Compound; System; Method; Remark; Result
orthorhombic Hf0.5Zr0.5O2(100) on amorphous SiO2; "O vacancy with added 2 H (charge +4; 0.4 Å into the amorphous SiO2 from the interface; nearest its centre are O at 0.6 Å, H at 1.2 Å and Si at 1.2 Å) in a stack"; PBEsol on HSE06 geometries; "atoms' shifts narrowly missed their lab check; one small model of the interface; the alloy is an ordered stand-in; the passivant doesn't stay bonded at the defect"; "initial-state O 1s binding-energy shift caused by the defect (one atom 4.7 Å from the defect's centre) 0.82 eV; initial-state Si 2p binding-energy shift caused by the defect (one atom 4.7 Å from the defect's centre) 0.94 eV; initial-state Si 2p binding-energy shift caused by the defect (one atom 5.4 Å from the defect's centre) 0.76 eV; initial-state Hf 4f binding-energy shift caused by the defect (one atom 5.5 Å from the defect's centre) 0.90 eV; initial-state O 1s binding-energy shift caused by the defect (one atom 5.5 Å from the defect's centre) 0.88 eV; initial-state O 1s binding-energy shift caused by the defect (one atom 6.0 Å from the defect's centre) 0.77 eV"
SiO2 on (1-100)-oriented SiC (4H polytype); "Si on C's site (charge 0; 0.2 Å into the amorphous SiO2 from the interface; nearest its centre are Si at 0.0 Å, O at 1.6 Å and Si at 2.2 Å) in a stack"; PBEsol on HSE06 geometries; "atoms' shifts narrowly missed their lab check; one small model of the interface"; "initial-state O 1s binding-energy shift caused by the defect (one atom 1.6 Å from the defect's centre) -0.42 eV; initial-state Si 2p binding-energy shift caused by the defect (one atom 2.2 Å from the defect's centre, the lower in value of 2 sorts there) -0.35 eV; initial-state Si 2p binding-energy shift caused by the defect (one atom 2.2 Å from the defect's centre, the higher in value of 2 sorts there) -0.23 eV; initial-state Si 2p binding-energy shift caused by the defect (one atom 2.3 Å from the defect's centre) -0.35 eV; initial-state Si 2p binding-energy shift caused by the defect (one atom 2.8 Å from the defect's centre) -0.05 eV; initial-state C 1s binding-energy shift caused by the defect (one atom 3.1 Å from the defect's centre) 0.00 eV"
amorphous SiO2 on amorphous InGaZnO4 (model 2); "O vacancy with added 2 F (charge 0; 1.8 Å into the amorphous SiO2 from the interface; nearest its centre are F at 1.0 Å, Si at 1.6 Å and F at 1.8 Å) in a stack"; PBEsol on HSE06 geometries; "atoms' shifts narrowly missed their lab check; one small model of the interface"; initial-state O 1s binding-energy shift caused by the defect (one atom 4.5 Å from the defect's centre) 0.06 eV